Computed values

rev-vdW-DF2//r2SCAN+rVV10 predicts that the reaction N-H* + HfI4 → N-HfI3* + HI on a-Si₃N₄ with an areal density of 4.3 per nm² for NH₂ and 4.3 per nm² for NH (surface cell area 1.16 nm²) (remark: not checked against measurements; its edge-sharing tetrahedra may be unusually reactive; one patch of a glass that a learned potential made; other bonds change too; the slab has a lower form) has a ΔE_rxn (separated reactants → separated products) of -0.84 eV. RPBE//rev-vdW-DF2 gives the reaction CH2CHO* → CH2CO* + H* on Ru(0001) (remark: not checked against measurements) a Δ_rE for separately adsorbed species of -0.32 eV. rev-vdW-DF2//r2SCAN+rVV10 predicts that the etch step (*Si)SiF3 + F2(g) → *SiF + SiF4(g) (F2 breaking the last Si-Si back bond; once the site has reacted with 2 HF) on Si(111) capped by a monolayer of H, one on each topmost Si (1.15 nm² supercell) (remark: not checked against measurements) has a ΔE_rxn (separated reactants → separated products) of -7.73 eV. rev-vdW-DF2 gives the elementary step MoO₂Br₂* + SiH₃* → MoO₂Br* + SiH₃Br* on Si-terminated tetragonal MoSi₂(112) (remark: this method puts whole depositions too far uphill; the surface itself rearranges) a Δ_rE for separately adsorbed species of 0.14 eV. RPBE//rev-vdW-DF2 gives the surface reaction CH₃NH_ads → CH₂NH_ads + H_ads on IrAl(110), Al/Ir termination (remark: not checked against measurements) a Δ_rE for separately adsorbed species of -0.08 eV. rev-vdW-DF2 predicts that the reaction dmap* → CH3N(CH3)CHCH(CH3)O* + H* on Si-terminated NiSi2(111) (dmap: 1-dimethylamino-2-propoxide) (remark: not checked against measurements) has a Δ_rE for separately adsorbed species of 0.61 eV. HSE06-D3(BJ)//r2SCAN+rVV10 predicts that the reaction Mo(C6H6)2 → C12H11Mo* + H* (by C-H scission) on model native oxide of W: a-WO₃, 4.1 OH nm⁻² (surface cell area 1.46 nm²) (remark: not checked against measurements; a structure isn't fully relaxed; its electronic state is in doubt; one patch of a glass that a learned potential made; the path was followed in a higher electronic state) has a reaction energy to the adsorbed products, relative to the separated reactants of -0.46 eV. rev-vdW-DF2 gives the surface reaction CH₂NH₂_ads → CHNH₂_ads + H_ads on CoSi₂(110), Co/Si termination (remark: not checked against measurements) a Δ_rE for separately adsorbed species of 0.34 eV. r2SCAN+rVV10//rev-vdW-DF2 gives the reaction acac* → CH3C(CH)O* + CH3CO* on Al/Co-terminated CoAl(110) (acac: acetylacetonate) (remark: not checked against measurements; the slab's lower magnetic state isn't used) a Δ_rE for separately adsorbed species of -0.05 eV. RPBE//rev-vdW-DF2 predicts that the AlCl dissociation step on Al-terminated Al₃Ta(110) (AlCl(a) → Al(a) + Cl(a)) (remark: this method puts whole depositions too far uphill) has a Δ_rE for separately adsorbed species of -0.26 eV. RPBE//rev-vdW-DF2 predicts that the reaction Ir(acac)3* + O* → Ir(acac)2* + CH3C(O)2CHC(CH3)O* on Ir(111) (acac: acetylacetonate) (remark: this method puts whole depositions too far uphill) has a Δ_rE for separately adsorbed species of -0.41 eV. RPBE//rev-vdW-DF2 predicts that CHNH₂* → NH₂* + CH* on the Mo/N-terminated β-Mo₂N(001) surface (remark: not checked against measurements) has a Δ_rE for separately adsorbed species of -1.21 eV. RPBE//rev-vdW-DF2 gives loss of one H atom from adsorbed HCHO to the surface, forming HCO* and H*, on Si-terminated TaSi₂(101̄2) (remark: not checked against measurements; the surface itself rearranges) a Δ_rE for separately adsorbed species of 0.48 eV. rev-vdW-DF2 gives the reaction CH3CH2CH2CH2* → CH3CH2CH2CH* + H* on Pt(111) (remark: not checked against measurements) a Δ_rE for separately adsorbed species of 0.01 eV. optB88-vdW//rev-vdW-DF2 predicts that Rh(C₂H₄)₂(acac)* → Rh(C₂H₄)₂* + acac* on Rh(111) (acac: acetylacetonate) (remark: this method puts whole depositions too far uphill) has a Δ_rE for separately adsorbed species of 0.07 eV. r2SCAN+rVV10//rev-vdW-DF2 gives the surface step NH₃* + F* → NH₂* + HF* on the Al/Rh-terminated (110) face of RhAl (remark: not checked against measurements) a Δ_rE for separately adsorbed species of 1.05 eV. rev-vdW-DF2 predicts that the reaction Ti(N(CH3)2)* → Ti(CH3NCH2)* + H* on Al-terminated Al3Ti(110) (remark: this method puts whole depositions too far uphill; the program warned about an electronic state) has a Δ_rE for separately adsorbed species of 0.07 eV. optB88-vdW//r2SCAN+rVV10 predicts that the reaction [C2H5O]* + Hf(NMe2)4 → NMe2* + [C2H5O]Hf(NMe2)3 (Hf(NMe2)4 = tetrakis(dimethylamido)hafnium) at a full inhibitor layer of ethanol (bound by EtOH + OH* → C2H5O* + H2O; 4.7 per nm²), less one molecule per cell, on amorphous Ta2O5 with 4.7 OH per nm² (1.27 nm² cell) (remark: not checked against measurements; in the adsorbed product the ligand only bridges to the surface; one patch of a glass that a learned potential made; the slab has a lower form) has a reaction energy to the adsorbed products, relative to the separated reactants of -1.88 eV. rev-vdW-DF2//r2SCAN+rVV10 gives the reaction C2H5* + H* → C2H6(g) (recombinative desorption) at the two atoms of one dimer (In-C2H5 and P-H) on otherwise bare InP(001)-(2×4) with surface heterodimers (2.77 nm² supercell) (remark: not checked against measurements; the surface rearranged as it relaxed) a ΔE_rxn (separated products) of -0.20 eV, a reaction energy ΔE before by-product desorption, products adsorbed of -0.34 eV and a desorption energy of the volatile product of 0.14 eV. optB88-vdW//rev-vdW-DF2 predicts that the reaction cyclo[C(CH2CH3)(SiH2)CHCHCHCH]* → (EtCp)* + SiH2* on Ni-terminated δ-Ni2Si(100) (axes b < a < c) (remark: not checked against measurements) has a Δ_rE for separately adsorbed species of -0.13 eV. rev-vdW-DF2//r2SCAN+rVV10 gives the reaction [C6H6N]* + HfCl4 → Cl* + [C6H6N]HfCl3 at a full inhibitor layer of aniline (bound by aniline → C6H6N* + H*; 4.5 per nm²), less one molecule per cell, on clean C54-TiSi₂(001) surface (surface cell area 1.57 nm²) (remark: not checked against measurements; the slab has a lower form) a ΔE_rxn (separated reactants → separated products) of 0.43 eV. RPBE//rev-vdW-DF2 predicts that the reaction Al(C2H5)(EtCp)* → Al(C2H5)* + (EtCp)* on Al/Ni-terminated NiAl(110) (remark: this method puts whole depositions too far uphill) has a Δ_rE for separately adsorbed species of 0.08 eV. r2SCAN on r2SCAN+rVV10 geometries gives the reaction In-O + H2O → In-OH + H-O of one molecule with one In-O bond in In₂O₃ in the amorphous state (attack at In 5-fold coordinated by O, leaving O 3-fold coordinated by In at 90° and 143° to the reacting bond, one 2.07 Å bond chosen for low TS and product energies) (remark: the same calculation in r2SCAN+rVV10 missed its lab check on reaction energies; a learned potential made the glass; other bonds change too; the search is unsure in glasses with a metal; the attacked bond doesn't fully break) a product-state energy with the free molecule plus empty glass as the zero of energy (negative = more stable) of -0.35 eV. RPBE//r2SCAN+rVV10 gives the reaction O-H* + SiMe3(NMe2) → O-SiMe3* + HNMe2 (first ligand exchange) on hydroxylated α-Al2O3(1-102), with 4.1 terminal OH and 4.1 bridging OH per nm² (1.22 nm² supercell) (remark: not checked against measurements) an energy of reaction from isolated reactants to isolated products, at the best site identified of -0.48 eV.